We ran PBEsol+DMFT on rhombohedral Fe3Te8 (R-3) and found that its largest persistent d-electron local moment in the paramagnet is 1.077 μ_B and its largest unscreened (instantaneous) d-shell local moment is 1.916 μ_B. We ran PBEsol+DMFT on FeCo6Ni2 (Immm) and found that its largest persistent d-electron local moment in the paramagnet is 1.961 μ_B and its largest unscreened (instantaneous) d-shell local moment is 2.468 μ_B. We ran PBEsol+DMFT on K2PdS2 (Pbam) and found that its largest persistent d-electron local moment in the paramagnet is 0.000 μ_B and its largest unscreened (instantaneous) d-shell local moment is 0.790 μ_B. When hexagonal Y6MnSn2 (P-62m) is calculated with PBEsol+DMFT, the largest persistent d-electron local moment in the paramagnet is 2.330 μ_B, the largest unscreened (instantaneous) d-shell local moment is 3.032 μ_B and the mass enhancement m*/m is 1.767. When the point defect As_Se (next to 4 In) in rhombohedral CaMnIn4Se8 (R3m) (1 in 16) is calculated with PBEsol+DMFT, the largest persistent d-electron local moment in the paramagnet is 4.397 μ_B and the largest unscreened (instantaneous) d-shell local moment is 4.455 μ_B. We ran PBEsol+DMFT on delafossite PdCoO2 (R-3m) and found that its largest persistent d-electron local moment in the paramagnet is 0.088 μ_B, its largest unscreened (instantaneous) d-shell local moment is 1.029 μ_B and its mass enhancement m*/m is 1.235. We ran PBEsol+DMFT on hexagonal Hf3Nb3CoSb2 (P-62m) and found that its largest persistent d-electron local moment in the paramagnet is 0.084 μ_B, its largest unscreened (instantaneous) d-shell local moment is 1.749 μ_B and its mass enhancement m*/m is 1.112. We ran PBEsol+DMFT on the neutral point defect F_i in tetragonal Ba2CuWO6 (I4/mmm) (30-atom cell) and found that its largest persistent d-electron local moment in the paramagnet is 0.915 μ_B and its largest unscreened (instantaneous) d-shell local moment is 0.975 μ_B. When ScCo2Sn (P4/mmm) is calculated with PBEsol+DMFT, the largest persistent d-electron local moment in the paramagnet is 0.327 μ_B and the largest unscreened (instantaneous) d-shell local moment is 1.407 μ_B. We ran PBEsol+DMFT on the (0001) surface of Ir4Ni (R-3m) (10.7 Å film) and found that its largest persistent d-electron local moment in the paramagnet is 0.178 μ_B, its largest unscreened (instantaneous) d-shell local moment is 1.043 μ_B and its mass enhancement m*/m is 1.149. When a nanosheet of monoclinic Ti2VSn2S10 (C2/m) (1 layer) is calculated with PBEsol+DMFT, the largest persistent d-electron local moment in the paramagnet is 1.071 μ_B, the largest unscreened (instantaneous) d-shell local moment is 1.888 μ_B and the mass enhancement m*/m is 2.806. We ran PBEsol+DMFT on orthorhombic PtCo3Si2 (Pmc21) and found that its largest persistent d-electron local moment in the paramagnet is 0.358 μ_B, its largest unscreened (instantaneous) d-shell local moment is 1.419 μ_B and its mass enhancement m*/m is 1.561.